1. Ce1 Ra2 S4 (Pbam): r²SCAN + spin-orbit coupling r2SCAN gap with the coupling 1.28 eV
2. Al8 Ba1 Pd4 (I4/mmm): DFT (r2SCAN) resistivity times mean free path along worst axis 25.2 ×10⁻¹⁶ Ω m²
3. C₁₂H₁₁ClO (Cc): r²SCAN+rVV10 nearest neighbours (C–H) 1.08 Å, nearest neighbours (C–O) 1.23 Å, nearest neighbours (C–C) 1.37 Å, nearest neighbours (C–Cl) 1.74 Å
4. Ba3 Cr1 S5 (P6₃/mcm): r²SCAN+rVV10 electrons per atom (filled shells, Ba 5p) 6.0, band centre from the Fermi level (filled shells, Ba 5p) -13.05 eV, electrons per atom (filled shells, Cr 3d) 4.7, band centre from the Fermi level (filled shells, Cr 3d) -2.92 eV, electrons per atom (filled shells, S 3p) 5.1, band centre from the Fermi level (filled shells, S 3p) -2.79 eV
5. K2ZnBr4 (P21): r²SCAN+rVV10 mean electron effective mass 0.40 electron masses
6. Ga1 Y1 Zn2 (Amm2): DFT (r2SCAN) electrons per atom (filled shells, Ga 4p) 2.8, band centre from the Fermi level (filled shells, Ga 4p) -3.01 eV
7. Cu1 Se6 Te2 Tl3 (C2/m): r²SCAN+rVV10 field gradient Vzz (Cu) -0.30 ×10²¹ V/m², field gradient's asymmetry (Cu) 0.01, quadrupole coupling size (Cu) 1.61 MHz, highest NQR line (Cu) 0.807 MHz, field gradient Vzz (Te) -5.48 ×10²¹ V/m², field gradient's asymmetry (Te) 0.10
8. Hf4CoZn3 (P4/mmm): DFT (r2SCAN) shear modulus 53.9 GPa, Young's modulus 142 GPa, Poisson ratio 0.32, density 11.7 g/cm³, hydrostatic bulk modulus 129 GPa, universal anisotropy index 1.4
9. Ce4Mn4O11 (Pm): r²SCAN+U shifted to the HSE06 gap refractive index at 589 nm (at 3° from b) 2.28, refractive index at 589 nm (at 44° from a) 2.81, refractive index at 589 nm (at 44° from c) 2.90
10. In6Ga7 (R-3m): DFT (r2SCAN) interband ε2 (3 eV) 4.5, interband ε2 (5 eV) 0.94
11. Mg3 Pt2 Sc3 (P6̄2m): DFT (r2SCAN) nearest neighbours (Sc–Pt) 2.79 Å, nearest neighbours (Mg–Pt) 2.95 Å
12. Ga1 Pt9 Zn2 (P4/mmm): DFT (r2SCAN) colour CIELAB (L*) 84, colour CIELAB (a*) -6, colour CIELAB (b*) 1, colour CIELAB (C*) 6